According to r²SCAN, In2RhCoLa6 [P-1] has an EFG V_zz (In) of -2.49 ×10²¹ V/m², an EFG asymmetry parameter η at the In site of 0.40, a magnitude of the In quadrupole coupling constant of 46.6 MHz and a highest zero-field quadrupole resonance frequency of the In nuclei of 7.66 MHz. According to r²SCAN, KNd(SO4)2·H2O [P21/c] has an EFG V_zz (K) of -1.66 ×10²¹ V/m², an EFG asymmetry parameter η at the K site of 0.34, a magnitude of the K quadrupole coupling constant of 2.42 MHz and a highest zero-field quadrupole resonance frequency of the K nuclei of 1.23 MHz. At the r²SCAN+rVV10 level, SbICl8 [P41] shows an EFG V_zz (Sb) of -6.74 ×10²¹ V/m², an EFG asymmetry parameter η at the Sb site of 0.42, a magnitude of the Sb quadrupole coupling constant of 88.5 MHz, a highest zero-field quadrupole resonance frequency of the Sb nuclei of 25.7 MHz, an EFG V_zz (I) of -174 ×10²¹ V/m² and an EFG asymmetry parameter η at the I site of 0.10. At the r²SCAN level, InAgMg2 [I4/mmm] shows an EFG V_zz (Mg) of 0.25 ×10²¹ V/m², an EFG asymmetry parameter η at the Mg site of 0.00, a magnitude of the Mg quadrupole coupling constant of 1.20 MHz, a highest zero-field quadrupole resonance frequency of the Mg nuclei of 0.360 MHz, an EFG V_zz (Ag) of 2.18 ×10²¹ V/m² and an EFG asymmetry parameter η at the Ag site of 0.00. According to r²SCAN+U, NaMo3O16P3 [P-1] has an EFG V_zz (Na) of -1.09 ×10²¹ V/m², an EFG asymmetry parameter η at the Na site of 0.74, a magnitude of the Na quadrupole coupling constant of 2.73 MHz and a highest zero-field quadrupole resonance frequency of the Na nuclei of 1.48 MHz. According to r²SCAN+U, Ba7CrB6O18 [P-1] has an EFG V_zz (Cr) of -7.01 ×10²¹ V/m², an EFG asymmetry parameter η at the Cr site of 0.30, a magnitude of the Cr quadrupole coupling constant of 25.4 MHz and a highest zero-field quadrupole resonance frequency of the Cr nuclei of 12.9 MHz. According to r²SCAN, V2La2N5 [C2/m] has an EFG V_zz (La) of 17.7 ×10²¹ V/m², an EFG asymmetry parameter η at the La site of 0.15, a magnitude of the La quadrupole coupling constant of 88.1 MHz, a highest zero-field quadrupole resonance frequency of the La nuclei of 18.8 MHz, an EFG V_zz (V) of -3.44 ×10²¹ V/m² and an EFG asymmetry parameter η at the V site of 0.48. According to r²SCAN, Ga3Ni2Gd [P6/mmm] has an EFG V_zz (Gd) of 12.7 ×10²¹ V/m², an EFG asymmetry parameter η at the Gd site of 0.01, a magnitude of the Gd quadrupole coupling constant of 390 MHz, a highest zero-field quadrupole resonance frequency of the Gd nuclei of 195 MHz, an EFG V_zz (Ni) of 1.30 ×10²¹ V/m² and an EFG asymmetry parameter η at the Ni site of 0.07. At the r²SCAN+rVV10 level, ThPb3Na2S6 [C2/m] shows an EFG V_zz (Na) of -0.199 ×10²¹ V/m², an EFG asymmetry parameter η at the Na site of 0.52, a magnitude of the Na quadrupole coupling constant of 0.499 MHz, a highest zero-field quadrupole resonance frequency of the Na nuclei of 0.261 MHz, an EFG V_zz (Th) of 7.46 ×10²¹ V/m² and an EFG asymmetry parameter η at the Th site of 0.87. According to r²SCAN, Ir3LuBa4O12 [R-3m] has an EFG V_zz (Lu) of 2.00 ×10²¹ V/m², an EFG asymmetry parameter η at the Lu site of 0.06, a magnitude of the Lu quadrupole coupling constant of 169 MHz and a highest zero-field quadrupole resonance frequency of the Lu nuclei of 36.2 MHz. At the r²SCAN+rVV10 level, ZnAgBaSb2 [I-4m2] shows an EFG V_zz (Ba) of 3.18 ×10²¹ V/m², an EFG asymmetry parameter η at the Ba site of 0.00, a magnitude of the Ba quadrupole coupling constant of 18.2 MHz, a highest zero-field quadrupole resonance frequency of the Ba nuclei of 9.08 MHz, an EFG V_zz (Ag) of -1.25 ×10²¹ V/m² and an EFG asymmetry parameter η at the Ag site of 0.00. At the r²SCAN level, BaCaTi2O6 [Amm2] shows an EFG V_zz (Ba) of -7.14 ×10²¹ V/m², an EFG asymmetry parameter η at the Ba site of 0.64, a magnitude of the Ba quadrupole coupling constant of 40.8 MHz, a highest zero-field quadrupole resonance frequency of the Ba nuclei of 21.7 MHz, an EFG V_zz (Ca) of 1.88 ×10²¹ V/m² and an EFG asymmetry parameter η at the Ca site of 0.51.